DFT results

[GGA-PBE] O6PbSrTiZr (I-4), (100) face, 5.7 Å film: electron affinity = 1.72 eV
[GGA-PBEsol] Mg5S3Se2 (Cm), (010) face, 8.2 Å film: electron affinity = 3.35 eV
[GGA-PBE] CuInTe2 (I-42d), (110) surface, 4.5 Å film: electron affinity = 3.89 eV
[DFT-LDA] GeSi (C2/m), (001) face, 20.1 Å film, hydrogen-capped: electron affinity = 3.54 eV
[PBE+D3] AlAs3Ga2 (P3m1), (11-20) face, 10.1 Å film: electron affinity = 4.31 eV
[GGA-PBE] Bi2Te3, sheet: electron affinity = 4.27 eV
[RPBE] sanmartinite (O4WZn), (001) face, 10.0 Å film: electron affinity = 4.32 eV
[HSE06@PBE] CdMgO2 (P4/mmm), (110) face, 9.2 Å film: electron affinity = 3.62 eV
[HSEsol] Ba2OS (R-3m), (11-20) surface, 6.2 Å film: electron affinity = 1.74 eV
[GGA-PBEsol] BeZnO2 (I-42d), (110) surface, 7.5 Å film: electron affinity = 3.61 eV
[PBE+D3(BJ)] Ga2AlAsSb2 (Imm2), (010) surface, 8.6 Å film: electron affinity = 3.91 eV
[PBE0@PBE] Br2F2LiSb (Pmn2_1), (100) face, 3.9 Å film: electron affinity = 3.01 eV